According to r2SCAN meta-GGA, a neutral Ba vacancy (14-fold site) in Ba3InSe4Cl (I4/mcm) (36-atom cell, from the pure elements) has a defect formation enthalpy ΔHf of 7.7 eV. At the HSE06 hybrid DFT level, a neutral silicon-on-platinum antisite (Si_Pt) (7-fold site) in Pt3Zr2Si4 (P21/c, No. 14) (36 atoms per supercell, pure elements as reference) (remark: doubtful: it includes the strain energy of another functional's geometry) shows a defect formation enthalpy ΔHf of 2.5 eV. At the MACE-MPA-0 (machine-learned potential) level, a neutral Al-on-Si antisite in RuAl6Si2 (P31m) (27-atom cell, from the pure elements) shows a defect formation enthalpy ΔHf of 0.3 eV. At the PET-OMat-S (machine-learned potential) level, a neutral Mg vacancy (next to 12 Mg) in Mg14GaSn (P-6m2) (32-atom cell, from the pure elements) shows a defect formation enthalpy ΔHf of 0.8 eV. At the r2SCAN meta-GGA level, a neutral Se vacancy (6-fold site) in Ag3Mn3VSe8 (R-3m) (30-atom cell, from the pure elements) shows a defect formation enthalpy ΔHf of 1.4 eV. At the PET-MAD-S 1.6 (machine-learned potential) level, a neutral magnesium vacancy defect (Vac_Mg) (site 3 of 3) in Sc4Mg5Ca (P4/mmm, No. 123) (40 atoms per supercell, pure elements as reference) shows a defect formation enthalpy ΔHf of 1.7 eV. According to HSE06 hybrid DFT, a neutral zirconium-on-aluminum antisite (Zr_Al) (next to 5 Al, 8 Cu and 1 Zr) in Al5Cu7Zr (Cm, No. 8) (26 atoms per supercell, pure elements as reference) (remark: doubtful: it includes the strain energy of another functional's geometry) has a defect formation enthalpy ΔHf of 1.1 eV. According to r2SCAN meta-GGA, a neutral calcium-on-antimony antisite (Ca_Sb) in Bi2Ca3Sb (P-31m, No. 162) (36 atoms per supercell, pure elements as reference) (remark: doubtful) has a defect formation enthalpy ΔHf of 0.7 eV. According to r2SCAN meta-GGA, a neutral magnesium vacancy defect (Vac_Mg) (13-fold site) in Al2Ga4Ag2Mg3 (P-3m1, No. 164) (44 atoms per supercell, pure elements as reference) has a defect formation enthalpy ΔHf of 1.0 eV. According to GGA-PBEsol, a neutral nitrogen vacancy defect (Vac_N) in Zr6NO (P-31c, No. 163) (32 atoms per supercell, pure elements as reference) has a defect formation enthalpy ΔHf of 4.1 eV. According to SevenNet-l3i5 (machine-learned potential), a neutral phosphorus vacancy defect (Vac_P) (site 1 of 4) in Ga3InP3As (Cm, No. 8) (32 atoms per supercell, pure elements as reference) has a defect formation enthalpy ΔHf of 2.7 eV. At the SevenNet-l3i5 (machine-learned potential) level, a neutral Sn vacancy in CoPt6Sn (P4/mmm) (32-atom cell, from the pure elements) shows a defect formation enthalpy ΔHf of 2.0 eV. According to GGA-PBEsol, a neutral B vacancy (4-fold site) in EuB3O6 (C2/c) (40-atom cell, from the pure elements) has a defect formation enthalpy ΔHf of 9.7 eV. At the r2SCAN meta-GGA level, neutral hydrogen at an interstitial site (H_i) in TiHfGe2O8 (Imm2, No. 44) (24 atoms per supercell, pure elements as reference) (remark: doubtful) shows a defect formation enthalpy ΔHf of 0.5 eV. According to PET-OMAD-S (machine-learned potential), a neutral Mg vacancy (next to 1 Ga, 10 Mg and 1 Zn) in Mg14ZnGa (P-6m2) (48-atom cell, from the pure elements) has a defect formation enthalpy ΔHf of 0.7 eV. At the GGA-PBEsol level, a neutral titanium vacancy defect (Vac_Ti) in Ga2Ti3N (P4132, No. 213) (24 atoms per supercell, pure elements as reference) shows a defect formation enthalpy ΔHf of 3.0 eV.